DFT results

compound	space group	functional	volume [Å³/atom]
SrMgAu2Zn2	P-3m1	hybrid DFT (HSE06)	21.6